ScNbN2 (space group P63/mmc), (11-20) surface, 7.6 Å film; DFT-PBEsol; WF: 3.33 eV
TiVRhGa (space group F-43m), (110) slab, d_slab = 8.6 Å; DFT-HSE06 (remark: doubtful: this k-mesh is coarse for a metal); WF: 4.41 eV